Simulation summary

According to r2SCAN, RhPtCuSn (F-43m) has a 4d orbital population per Rh atom (occupied states) of 8.6, a mean energy of the filled rhodium 4d states measured from the Fermi level of -2.57 eV, a 5d orbital population per Pt atom (occupied states) of 9.1, a mean energy of the filled platinum 5d states measured from the Fermi level of -3.95 eV, a 3d orbital population per Cu atom (occupied states) of 9.8 and a mean energy of the filled copper 3d states measured from the Fermi level of -2.65 eV. At the r2SCAN level, Ca3Pd3Al8 (C2/m) shows a partial DOS of Ca 3d states at E<sub>F</sub> per eV and Ca atom of 0.25, a partial DOS of Pd 4d states at E<sub>F</sub> per eV and Pd atom of 0.11 and a partial DOS of Al 3p states at E<sub>F</sub> per eV and Al atom of 0.24. At the r2SCAN+rVV10 level, Ba3ThSe7 (Imm2) shows an average volume of barium atoms by Bader partitioning of 27.3 Å^3, an average volume of thorium atoms by Bader partitioning of 21.1 Å^3 and an average volume of selenium atoms by Bader partitioning of 34.6 Å^3. At the r2SCAN shifted to the HSE06 gap+SOC level, CaHAt2 (P-1) shows a n<sub>∞</sub> of 2.03, a high-frequency dielectric constant of 4.12, a refractive index at 589 nm of 2.12, a static electronic birefringence of 0.055, a birefringence at 589 nm of 0.070 and an Abbe number of 15. At the HSE06 level, Tl2MnBr4Cl (P4/mmm) shows a calculated band-gap energy of 0.00 eV. According to r2SCAN, CaCu<sub>2</sub>As<sub>2</sub> (I4/mmm) has a C<sub>abs</sub>/V of a small sphere in water (400–700 nm) of 13 μm²/μm³ and a C<sub>abs</sub>/V of a small sphere in water (700–1350 nm) of 8.7 μm²/μm³. According to r2SCAN, CaPdAg<sub>3</sub> (P2<sub>1</sub>/m) has a calculated band-gap energy of 0.00 eV. According to r2SCAN, Sr<sub>2</sub>Pt<sub>6</sub>BSb (R-3m) has an E<sub>form</sub> of -0.74 eV atom⁻¹.